Computed values

fcc cobalt metal, substitutional Be dopant (BeCo), 1-in-27 replacement | LDA (remark: doubtful: it includes the strain energy of another functional's geometry) | substitution energy -0.41 eV
Ti2CoPd (P4/mmm), Ta substituting for Ti, 1 in 16 | SevenNet-l3i5 (machine-learned potential) | substitution energy 0.44 eV
rhombohedral Au5Sn (R32), Lu incorporated on the Au sublattice (LuAu) (next to 10 Au and 2 Sn), 1-in-20 replacement | MACE-MPA-0 (machine-learned potential) | substitution energy -2.50 eV
monoclinic CsGaSe2 (C2/c), Cl incorporated on the Se sublattice (ClSe), 1-in-16 replacement | HSE06 | substitution energy 0.46 eV
CsKZnSn (Amm2), Rb substituting for K, 1 in 8 | PET-OMat-S (machine-learned potential) | substitution energy -0.01 eV
rock salt baria (Fm-3m), As incorporated on the O sublattice (AsO), 1-in-16 replacement | GGA-PBEsol | substitution energy 5.75 eV
Nb2AlC MAX phase (P63/mmc), Pt substituting for Nb, 1 in 16 | TM (remark: doubtful: it includes the strain energy of another functional's geometry) | substitution energy 2.28 eV
LiVN2 (I-42d), Hg substituting for Li, 1 in 8 | r²SCAN (remark: doubtful) | substitution energy 3.52 eV
CaIrO3 (P6322), Rh substituting for Ir, 1 in 6 | PET-OMAD-S (machine-learned potential) | substitution energy -0.28 eV
monoclinic Sc2Ir3Rh3B4 (P2/m), Fe incorporated on the Ir sublattice (FeIr) (site 1 of 2), 1-in-6 replacement | LDA (remark: doubtful: it includes the strain energy of another functional's geometry) | substitution energy 0.21 eV
AlB2-type yttrium diboride (P6/mmm), Cd incorporated on the Y sublattice (CdY), 1-in-8 replacement | r²SCAN | substitution energy 3.03 eV
Nb3Mo13 (Amm2), Re substituting for Mo (site 6 of 7), 1 in 26 | OFR2 (remark: doubtful: it includes the strain energy of another functional's geometry) | substitution energy -0.09 eV
tetragonal Ti2MoBi (P4/mmm), Ta incorporated on the Ti sublattice (TaTi), 1-in-16 replacement | optB88-vdW (remark: doubtful: it includes the strain energy of another functional's geometry) | substitution energy 0.79 eV
rhombohedral LaIrAl2 (R3m), Co incorporated on the Ir sublattice (CoIr), 1-in-16 replacement | GGA-PBEsol | substitution energy 1.29 eV
monoclinic MgRh3B (C2), Cd incorporated on the Mg sublattice (CdMg), 1-in-6 replacement | r2SCAN+SOC (remark: doubtful: it includes the strain energy of another functional's geometry) | substitution energy 0.92 eV
orthorhombic ordered In0.6Ga0.4As0.4Sb0.6 (F222), Cd incorporated on the In sublattice (CdIn) (next to 4 As), 1-in-9 replacement | r²SCAN | substitution energy 0.75 eV